{"compound": "wurtzite AlN", "space_group": "#186", "system": "Al-site Li next to a H interstitial defect, charge 0, spin 1/2, about Cs symmetry, nucleus: N with 3 Al at 1.82 to 1.85 Å and 1 Li at 1.89 Å, 3.41 Å from the atom with the most spin, mean of 2 alike", "method": "DD-PBE0 on HSE06 geometries", "isotropic ¹⁴N hyperfine coupling a [MHz]": 1.28, "axial ¹⁴N hyperfine coupling b (A∥ = a + 2b) [MHz]": 1.40, "quadrupole coupling eQVzz/h of ¹⁴N [MHz]": -0.59, "net spin on the atom (in its Voronoi cell) [electrons]": 0.024}